Calculated properties

Q: What does DFT-PBEsol give for Sr3Ca3GeO8 (C2/m)?
A: The electron effective mass m* is 0.39 m_0.

Task: estimate the HSE06+D3 result for Al2S2IBr (P1, #1).
Answer: density 2.994 g/cc, mean nearest-neighbour (NN) spacing 2.310 angstrom and average I nearest-neighbor distance 2.458 angstrom

Q: What does r2SCAN+SOC give for Au3Ag2In (P-6m2, #187) (+2.25% shear strain between [11-20] and [0001])?
A: The density of states within about 0.2 eV of the Fermi energy is 0.272 states/eV per atom, the strain energy per atom is 1.079 meV/atom and the shear component of the stress tensor is 0.722 GPa.

Task: estimate the PBEsol+D3(BJ) result for Al3BN2P2 (P-4m2) (at 4 GPa).
Answer: computed band gap 0.18 eV

Q: What does DFT (LDA) give for Zr3MoPt2 (P4/mmm, #123) (remark: doubtful: it includes the strain energy of another functional's geometry)?
A: The formation energy is -0.67 eV per atom.

Task: estimate the r2SCAN+rVV10 result for W2TiMoTe8 (P-6m2, #187) (-0.75% uniaxial strain along [11-20]).
Answer: mean atomic volume 26.1 Å³/atom

Q: What does DFT-PBEsol give for ZrNb3C3 (R3m) (at 1.5 GPa)?
A: The lowest optical phonon frequency at Γ (imaginary shown as negative) is 73.69 cm⁻¹.

Q: What does r2SCAN+SOC give for Ti6AgSn (P-6m2)?
A: The formation energy is -0.12 eV per atom.

Task: estimate the DFT-r2SCAN result for CsTlIn2I4 (P2/m, #10) (+0.5% uniaxial strain along [010]) (remark: without LO-TO splitting).
Answer: highest-frequency Γ mode without LO–TO splitting 77 cm⁻¹

Q: What does r2SCAN+D3(BJ) give for V4I5Br3 (Cm, #8) (remark: not the ground state)?
A: The formation energy is -1.20 eV per atom.

Q: What does DFT-r2SCAN give for Zn5S2SeTe2 (Cm) (remark: without LO-TO splitting)?
A: The highest-frequency Γ mode without LO–TO splitting is 307 cm⁻¹.

Q: What does rev-vdW-DF2 give for IrPtRu2Ni4Si4 (I4mm, #107)?
A: The density of states within about 0.4 eV of the Fermi energy is 0.856 states/eV per atom, the spin polarization near the Fermi level is -3.25 % and the maximum site-projected spin moment is 0.254 μB.

Task: estimate the DFT-HSE06 result for BaSrCu (I4mm, #107).
Answer: bulk modulus K 16 GPa

Q: What does vdW-DF3-opt2 give for hexagonal WC (P-6m2, #187) (+6.75% shear strain between [0001] and [11-20])?
A: The computed band gap is 0.00 eV.
Experiment gives unstrained WC (P-6m2) a band gap of 0 eV (a metal, no gap).

Q: What does PBEsol+U give for BeZn4S4Te (R3m, #160)?
A: The mean atomic volume is 19.5 Å³/atom.

Q: What does DFT-PBEsol give for LaZrN2 (R-3m, #166)?
A: The electron-phonon resistivity at 300 K is 16.0 uOhm cm.